Calculated properties

| Formula | Symmetry | Case | Theory | Remark | Result |
|---|---|---|---|---|---|
| orthorhombic Au2BaGaGe | Cmme | copper replacing gallium, 1 in 6 | r2SCAN meta-GGA | - | lattice constant a 6.561 Å; lattice constant b 6.578 Å; lattice constant c 10.48 Å; mean distance from the doped site to its 4 nearest neighbours 2.662 Å; change in volume per atom -0.389 % |
| monoclinic MgNa4Se6Si2 | C2 | neutral interstitial copper atom, 26-atom cell, from the pure elements | TPSS | doubtful: it includes the strain energy of another functional's geometry | formation energy 2.59 eV |
| monoclinic Ca2Hf3O8 | C2/m | - | DFT (PBEsol) | without LO-TO splitting | highest zone-center phonon 650 cm-1 |
| ScZrTaO6 | P42nm | (100) surface, 4.8 Å film | SevenNet-l3i5 (machine-learned potential) | - | surface energy 1.00 J/m2 |
| orthorhombic Br4FeLi2 | Cmmm | bismuth replacing iron, 1 in 4 | r2SCAN meta-GGA | - | net spin moment of the cell 11 μB; largest spin moment on one atom 3.409 μB |
| SrMgZnAuGa2 | C2/m | - | DFT (PBEsol) | - | density of states within about 0.4 eV of the Fermi level 0.366 states/eV per atom; energy of mixing from SrMgZn2Ga2 and SrMgAu2Ga2 in the P-3m1 structure -0.724 meV/atom |
| hexagonal Ga3Ge2La3Pd | P-62m | - | HSE06 hybrid DFT | - | theoretical band gap 0.00 eV |
| tetragonal InPd6Zr | P4/mmm | - | HSE12 | - | theoretical band gap 0.00 eV |
| cubic MnRh2Zr | Fm-3m | - | PBEsol+DMFT | - | largest lasting moment of a d shell in the paramagnet 4.024 μB; largest instantaneous moment of a d shell 4.113 μB |
| monoclinic Cs2S4Sn2Sr | C2/m | (1 1 0)-oriented surface, 7.9 Å film | DFT (PBEsol) | - | electron affinity 2.76 eV |
| Na3InCl6 | R-3 | Se substituting for Cl, 1 in 18 | SCAN | - | theoretical widest gap near the Fermi level 2.001 eV; theoretical gap between filled and empty levels 0.905 eV |
| rhombohedral In2SSc2 | R-3m | (11-20)-oriented surface, 7.0 Å film | DFT-LDA | doubtful | density of states within about 0.2 eV of the Fermi level 0.706 states/eV per atom |